Computed values

AlGa2In3N6 (space group P1, triclinic) | DFT-PBE | mean distance from Ga to its 4 nearest neighbours: 1.980 Å
β-AlGaO3 (space group C2/m, monoclinic) | DFT-PBE | mean distance from Ga to its 4 nearest neighbours: 1.864 Å
Al2As3GaInP (space group Pm, monoclinic) | DFT-PBEsol | mean distance from Ga to its 4 nearest neighbours: 2.436 Å | mean distance from Al to its 4 nearest neighbours: 2.444 Å
GaBAl2N4 (space group Pm) | DFT-PBEsol | mean distance from Ga to its 4 nearest neighbours: 1.916 Å | mean distance from B to its 4 nearest neighbours: 1.674 Å
Al2GaB3N6 (space group Cm) | DFT-PBEsol | mean distance from Ga to its 4 nearest neighbours: 1.873 Å | mean distance from Al to its 4 nearest neighbours: 1.825 Å
AlGaIn2N4 (space group Pm, monoclinic) | DFT (LDA) | mean distance from Ga to its 4 nearest neighbours: 1.959 Å | mean distance from Al to its 4 nearest neighbours: 1.915 Å